{"compound": "Ir8Li3MgGe4", "space_group": "#139", "method": "r2SCAN meta-GGA", "electronic density of states near the Fermi level (within about 0.4 eV) [states/eV per atom]": 0.209}